{"compound": "HfNb6Mo2", "system": "(001) film, about 9 Å thick (on the ordered crystal's own axes), with V for the outermost Nb", "method": "HSE06 hybrid DFT", "density of states N(E) averaged over approximately E_F ± 0.2 eV [states/eV per atom]": 0.786}
{"compound": "Sr6RhSb2(10-10) surface", "space_group": "P-62m", "system": "7.5 Å thick film", "method": "r2SCAN+SOC", "density of states N(E) averaged over approximately E_F ± 0.2 eV [states/eV per atom]": 0.590}
{"compound": "NpPt(010) surface", "space_group": "Cmcm", "system": "10.3 Å thick film", "method": "r2SCAN meta-GGA", "remark": "doubtful: the cells may be in different spin or electronic states, so their differences needn't come from the stated change", "density of states N(E) averaged over approximately E_F ± 0.2 eV [states/eV per atom]": 0.931, "spin polarisation near the Fermi level [%]": 39.70, "maximum local spin moment [μB]": 3.993}
{"compound": "SrPtZn(10-10) surface", "space_group": "P-62m", "system": "12.5 Å thick film", "method": "HSE06 hybrid DFT", "density of states N(E) averaged over approximately E_F ± 0.2 eV [states/eV per atom]": 0.271}
{"compound": "Fe4Ni5(100) surface", "space_group": "I4/mmm", "system": "15.0 Å thick film", "method": "HISS", "density of states N(E) averaged over approximately E_F ± 0.2 eV [states/eV per atom]": 0.158, "maximum local spin moment [μB]": 3.429}
{"compound": "Ir4Co5", "system": "(110) slab, ~11 Å thick ({100} of the parent cubic lattice), outermost Co replaced by Rh", "method": "r2SCAN meta-GGA", "density of states N(E) averaged over approximately E_F ± 0.2 eV [states/eV per atom]": 1.272, "spin polarisation near the Fermi level [%]": -8.27, "maximum local spin moment [μB]": 1.915}
{"compound": "Y3CoAl3Sn2(10-10) surface", "space_group": "P-62m", "system": "18.6 Å thick film", "method": "rMS-RPBEl", "density of states N(E) averaged over approximately E_F ± 0.2 eV [states/eV per atom]": 0.391}
{"compound": "Ti5WZn2", "space_group": "I4/mmm", "method": "BLYP", "density of states N(E) averaged over approximately E_F ± 0.2 eV [states/eV per atom]": 1.394}
{"compound": "Zr4C2SbS", "space_group": "P-6m2", "method": "GGA-PBEsol", "density of states N(E) averaged over approximately E_F ± 0.2 eV [states/eV per atom]": 0.330, "Hill shear modulus [GPa]": 88.88, "E_VRH [GPa]": 225.3, "C11 [GPa]": 247.7, "C12 [GPa]": 116.0, "C13 [GPa]": 111.2}
{"compound": "Sc3Co2Pd(110) surface", "space_group": "P4/mmm", "system": "8.9 Å thick film", "method": "BEEF-vdW", "density of states N(E) averaged over approximately E_F ± 0.2 eV [states/eV per atom]": 0.753, "spin polarisation near the Fermi level [%]": -11.72, "maximum local spin moment [μB]": 0.753}
{"compound": "BaAu3Ge", "system": "(100) film, about 12 Å thick (on the ordered crystal's own axes)", "method": "r2SCAN meta-GGA", "density of states N(E) averaged over approximately E_F ± 0.2 eV [states/eV per atom]": 0.361}
{"compound": "Ti3In2(10-11) surface", "space_group": "R-3m", "system": "3.9 Å thick film", "method": "HSE06 hybrid DFT", "density of states N(E) averaged over approximately E_F ± 0.2 eV [states/eV per atom]": 0.488, "spin polarisation near the Fermi level [%]": -24.68, "maximum local spin moment [μB]": 1.236}
{"compound": "Rh2CoAl(110) surface", "space_group": "Fm-3m", "system": "6.3 Å thick film", "method": "rMS-RPBEl", "density of states N(E) averaged over approximately E_F ± 0.2 eV [states/eV per atom]": 0.613, "spin polarisation near the Fermi level [%]": -37.39, "maximum local spin moment [μB]": 2.366}
{"compound": "Ta2Pt", "space_group": "I4/mcm", "system": "(101) surface, 12.0 Å film", "method": "mTASK", "density of states N(E) averaged over approximately E_F ± 0.2 eV [states/eV per atom]": 0.779}
{"compound": "MgAg2Cu(100) surface", "space_group": "I-4m2", "system": "9.8 Å thick film", "method": "v2-sregTM", "density of states N(E) averaged over approximately E_F ± 0.2 eV [states/eV per atom]": 0.366}
{"compound": "Hf4InC2As", "space_group": "P-6m2", "method": "BEEF-vdW", "density of states N(E) averaged over approximately E_F ± 0.2 eV [states/eV per atom]": 0.397}